Simulation summary

1. Ag2MgGeO4 (space group I-4, No. 82), Ga in an interstitial position (Ga_i): r²SCAN, against HSE06's band edges defect's deepest level, from the nearer band edge 0.71 eV
2. Sc5Tl4 (space group P63/mcm, No. 193): r²SCAN+rVV10 shear modulus 40 GPa, Young's modulus 102 GPa
3. (010)-oriented Ti2ZnN surface (space group Cmcm, No. 63): r²SCAN (remark: on (010), next to Ti and Zn) barrier to splitting adsorbed NH3 in r2SCAN 0.92 eV, barrier to splitting gaseous NH3 in r2SCAN 0.37 eV, energy of NH3's fragments side by side in r2SCAN -0.91 eV, transition-state energy for splitting NH3 in r2SCAN 0.37 eV
4. YPd2Al (space group P63/mmc, No. 194): r²SCAN net magnetic moment 0.00 μB per atom
5. Ti5Si4 (space group P41212, No. 92), Cl in an interstitial position (Cl_i): r²SCAN binding energy of one added Cl atom -1.98 eV, volume that one added Cl atom takes up 19.7 Å³, change of the cell's net moment with one Cl atom added 0.00 μB
6. BaZn2(AsO4)2 (space group P21/c, No. 14): r²SCAN density 4.36 g/cm³, energy above competing phases -26 meV/atom, cohesive energy 4.46 eV/atom
7. Hg2Cd2ZnTe5 (space group C2, No. 5): G0W0 with spin-orbit coupling calculated band gap 0.82 eV
8. (100)-oriented Mg2HgS3 surface (space group Cmc21, No. 36): r²SCAN surface energy 0.43 J/m²
9. La8Sc7CrO24 (space group P-1, No. 2): HSE06 formation energy -3.59 eV per atom
10. (10-13)-oriented Sc3Bi2Te surface (space group P-3m1, No. 164): r²SCAN work function 3.73 eV
11. Y2Ni12Si7 (space group P-6, No. 174): r²SCAN formation energy -0.67 eV per atom
12. (10-10)-oriented Zr6CoAs2 surface (space group P-62m, No. 189), non-spin-polarized: r²SCAN+rVV10 work function 3.87 eV